Calculated properties

- bare α-Al2O3(0001), F atom (in F5Mo; bonded to Mo, and to Al of the surface; one of 3 alike) of the adsorbed product of the step MoF6 → MoF5* + F*, coverage 0.73 per nm²: r²SCAN ΔSCF on r²SCAN+rVV10 geometries (remark: its lab check passed, but had no case like this; the product may have lower forms; less sure, as electrons probably drifted into a level that the hole pulls down) F 1s core ionization energy (relative to the vacuum level of the surface with no adsorbate, calibrated using one experimental peak) 690.89 eV
- the reaction AlH(acac)* → Al(acac)* + H* on Al-terminated RuAl(100), acac: acetylacetonate: harmonic transition-state theory on optB88-vdW//rev-vdW-DF2 (remark: the same calculation in rev-vdW-DF2 missed its lab check on barriers) log10 k_fwd (s⁻¹) at 200 °C 1.9, log10 k_fwd (s⁻¹) at 300 °C 4.0, log10 k_fwd (s⁻¹) at 400 °C 5.5, common logarithm of the rate constant of the back reaction in s⁻¹ per site, at 300 °C and unit coverages 8.3
- OH-terminated α-cristobalite SiO2(101) bearing 4.9 single Si–OH groups per square nanometer, C atom (in C9H23HfN2O; bonded to 3 H and C; one of 4 alike) of the adsorbed product of the step O-Hf(NEtMe)3* + iPrOH → O-Hf(NEtMe)2(OiPr)* + HNEtMe (earlier: Hf(NEtMe)4 binds at O-H and loses NEtMe as HNEtMe), at a coverage of 0.61/nm²: r²SCAN on r²SCAN+rVV10 geometries (remark: the product may have lower forms) ground-state Bader charge of C -0.03 e, atoms-in-molecules (AIM) charge on C with the core vacancy present and its charge counted -1.12 e, gain in QTAIM electron population of the adsorbate due to the core hole (exaggerates the charge transfer) 0.06, range (max − min) of C 1s shifts over like atoms in the initial-state approximation 0.42 eV
- reaction Ir(acac)(CO)2* + O* → Ir(CH3C(O)CC(CH3)O)(CO)2* + OH* on Ir(111) precovered with 7.4 O per nm², 1.61 nm² cell, acac: acetylacetonate: RPBE//rev-vdW-DF2 (remark: the clean surface's cell may differ in width) transition-state energy relative to that on the clean surface, both referenced to the gas phase 2.82 eV